Simulation summary

formula	space group	case	functional	remark	result
VPtSe3Te	-	sheet	WC	-	electronic density of states near the Fermi level (within about 0.4 eV) 0.396 states/eV per atom; spin polarization near EF 54.66 %; maximum atom-resolved spin moment 1.065 μB
Ca₄GaP	P4/mmm	aluminum replacing gallium (Al_{Ga}), 25% Al doping	HSE06	-	electronic density of states near the Fermi level (within about 0.4 eV) 0.292 states/eV per atom
Ba₃PtPd₄Au₄	P2	-	PBEsol	-	electronic density of states near the Fermi level (within about 0.4 eV) 0.319 states/eV per atom
RuRhAl₁₂	Amm2	neutral antisite rhodium on the ruthenium sublattice (Rh_{Ru}), 56-atom supercell	HSE03	-	electronic density of states near the Fermi level (within about 0.4 eV) 0.285 states/eV per atom
Ti₂CGe	R3̄m	molybdenum replacing titanium (Mo_{Ti}), 1 of 14 replaced	r2SCAN+SOC	-	electronic density of states near the Fermi level (within about 0.4 eV) 0.527 states/eV per atom
La₂Pd₃IrSn₄	P4̄m2	-	rev-vdW-DF2	-	electronic density of states near the Fermi level (within about 0.4 eV) 0.573 states/eV per atom
Sr₂CaPt₄Ga₃	C222	-	r2SCAN	-	electronic density of states near the Fermi level (within about 0.4 eV) 0.445 states/eV per atom
Ba₃SrNi₂Bi₂O₁₂	P4̄m2	-	vdW-DF2	-	electronic density of states near the Fermi level (within about 0.4 eV) 0.407 states/eV per atom
Ta₂WMo	F4̄3m	-	rSCAN	-	electronic density of states near the Fermi level (within about 0.4 eV) 0.717 states/eV per atom
TiV₅Sn₂	P4̄m2	tantalum replacing titanium (Ta_{Ti}), 1 of 4 replaced	r2SCAN	-	electronic density of states near the Fermi level (within about 0.4 eV) 1.277 states/eV per atom
Zr₂FePd₉	P4/mmm	vanadium replacing zirconium, 1 of 4 replaced	r2SCAN	-	electronic density of states near the Fermi level (within about 0.4 eV) 0.463 states/eV per atom; spin polarization near EF -0.75 %; net spin magnetisation per cell 10.37 μB; maximum atom-resolved spin moment 3.686 μB
Ta4Pt5Zn	P4/mmm	Pd substituting for Pt (site 1 of 3), 10% Pd	PBEsol	-	electronic density of states near the Fermi level (within about 0.4 eV) 0.509 states/eV per atom
Ge₈Si₅C₃	Cm	-	PBEsol	-	electronic density of states near the Fermi level (within about 0.4 eV) 0.154 states/eV per atom
TlTe	C2/c	-	HSE06	doubtful	electronic density of states near the Fermi level (within about 0.4 eV) 0.226 states/eV per atom
BaTiPt	P4/nmm	nickel replacing platinum (Ni_{Pt}), 1 of 8 replaced	LDA	-	electronic density of states near the Fermi level (within about 0.4 eV) 1.107 states/eV per atom
Mn₄ZnGa₁₉	Cm	-	HSE06	-	electronic density of states near the Fermi level (within about 0.4 eV) 0.336 states/eV per atom; spin polarization near EF -37.32 %; maximum atom-resolved spin moment 3.275 μB